DFT results

r²SCAN on r²SCAN+rVV10 geometries predicts that a surface Ge atom (bonded to 3 Ge, and to N of the adsorbate; 0.5 Å below the adsorbate-free surface's top heavy atom; one of 2 alike) beside the adsorbed product of the step Ti(NMe2)4 → Ti(NMe2)3* + NMe2* on p(2×2) asymmetric-dimer reconstruction of clean Ge(100) (adsorbate coverage of 0.78 per nm²) (remark: the product may have lower forms) has a Ge Bader charge (ground state) of 0.52 e, a Bader charge on core-ionised Ge, counting the hole's positive charge of 0.27 e and a spread of the Ge 3d5/2 initial-state shifts across like atoms (highest minus lowest) of 0.23 eV.